Computed values

According to B3LYP, Cd₁₁Ti(CN₂)₁₂ [C2/m] has a mass per unit volume of 4.48 g/cm^3 and an E_hull (compound itself excluded from the hull) of 115 meV per atom. According to r²SCAN, the (11-20) surface of Gd6FeSb2 [P-62m] has an E_surf of 0.93 J/m^2. At the r2SCAN+rVV10 level, Tl₂ZnF₄ [I4/mmm] shows a volume of 16.3 A^3/atom. According to HSE, La4O4SeS2 [Amm2] has a calculated band gap of 3.17 eV. At the RPA, on RPBE's structures level, a Li₂PtGa(111) slab [F4̄3m] shows an adsorption energy of CO in the random phase approximation of -0.65 eV. At the HSE06+D3 level, Al₂BiAs [I4̄2d] shows a net magnetic moment μ of 0.00 Bohr magnetons per atom. According to r²SCAN, a Ta₃Al₂C(110) slab [P4₁32] has an OH adsorption energy (r2SCAN) of -2.35 eV, a r2SCAN-calculated chlorine adsorption energy ΔE_Cl of -2.87 eV and a r2SCAN adsorption energy of Cl relative to that of OH of -0.513 eV. At the r²SCAN level, the (011) surface of Cd4Zn11CrSe16 [I222] shows an E_surf of 0.40 J/m^2. According to r²SCAN, Mo16Ru48N [P3m1] (no spin) has a volume of 13.9 A^3/atom. In experiments on ZrNI (FeOCl type, Pmmn), the density is 5.31 g/cm³ (X-ray density, X-ray powder diffraction). According to r2SCAN+rVV10, ZrNI [R-3m] has a mass per unit volume of 6.08 g/cm^3, an E_hull (compound itself excluded from the hull) of 16 meV per atom and a cohesion energy of 5.70 eV/atom. According to r²SCAN, a rock-salt GaTe(100) slab has an E_surf of 0.23 J/m^2. According to r²SCAN, Sr₃Ni₄Ge₄ [Immm] has a mass per unit volume of 6.02 g/cm^3, an E_hull (compound itself excluded from the hull) of 56 meV per atom, a cohesion energy of 4.06 eV/atom and a density of states at the Fermi level of 0.55 per eV per atom. According to a fit to the RPA's screening (on r2SCAN's bands), Na₅Hf₂F₁₃ [C2/m] has a range-separation parameter of 1.42 Å⁻¹. According to r²SCAN, Fe2MoAl [Fm-3m] has a shear modulus G of 93 GPa and an E-modulus of 234 GPa. At the HSE level, TiSi₂O₆ [C2/c] shows a calculated minimum vertical gap between the valence and conduction bands of 6.24 eV. According to r2SCAN+rVV10, an ordered HgSe₀.₂₅S₀.₇₅(100) slab [Pmn2₁] has an E_surf of 0.28 J/m^2.